Computed values

| formula | system | functional | remark | log10(net TOF / s⁻¹) at 250 °C, without competing reactions | log10(net TOF / s⁻¹) at 400 °C, without competing reactions | log10(net TOF / s⁻¹) at 550 °C, without competing reactions |
|---|---|---|---|---|---|---|
| bare Cu(111) | reaction [C4H9O3P]H* + MoCl5 → [C4H9O3P]MoCl4* + HCl at a full inhibitor layer of butylphosphonic acid (bound by BuPO3H2 → PC4H10O3* + ½ H2; 5.4 per nm²), 1.48 nm² cell, gas at 10 Pa | transition-state theory on r2SCAN+rVV10 | not checked against measurements; from a constrained structure, not a true saddle; the adsorbed precursor is ionized, so this holds only at about one per cell; the final products' energy is unknown; with estimated vibrations | -24.4 | -19.1 | -15.6 |